Simulation summary

YFeCu [Imma], +2% biaxial strain in the (001) plane, other dimensions held; GGA-PBE; average nearest-neighbor distance: 2.754 Å; distance from yttrium to the closest atom in its first coordination shell: 3.041 Å; first-shell Y bond distance (max.): 3.244 Å
HfVO4 [Pmn21]; LDA; largest local magnetic moment (spin contribution): 0.767 Bohr magnetons
MgFeZn8O10 [P1]; PBE+U; largest local magnetic moment (spin contribution): 3.720 Bohr magnetons
CdMnTe2 [P3m1]; PET-OMat-S (machine-learned potential) (remark: not the ground state); Voigt–Reuss–Hill shear modulus: 12.03 GPa; E_VRH: 32.48 GPa; C11: 54.39 GPa; C12: 31.19 GPa; C13: 23.29 GPa; C33: 60.55 GPa
Mo2SeS3 [P3m1]; rev-vdW-DF2; hole effective mass (harmonic mean over directions): 0.855 m_e
Ta4NBr [P4mm]; vdW-DF-cx; mean atomic volume: 17 Å3/atom
Mg2CuGeO4 [Cm]; r²SCAN; electronic DOS in a window of about ±0.2 eV centered on the Fermi energy: 0.312 states/eV per atom
NiCu3 [R-3m], +2% biaxial strain in the (0001) plane; GGA-PBE; electronic DOS in a window of about ±0.2 eV centered on the Fermi energy: 0.529 states/eV per atom; average Fermi velocity: 5.290 10⁵ m/s
TiBiFe2O6 [R3]; GGA-PBE; total magnetic moment per atom: 0.0 μB/atom
WTe2 [Pmn21], -3.6% biaxial strain in the (001) plane, other dimensions held; MS2; electronic DOS in a window of about ±0.4 eV centered on the Fermi energy: 0.241 states/eV per atom
Cs2AgAsCl6 [P4/mmm]; GGA-PBEsol; calculated VBM–CBM gap: 0.0 eV
InB5N4P2 [P3m1]; PBE+D3(BJ); mean atomic volume: 11 Å3/atom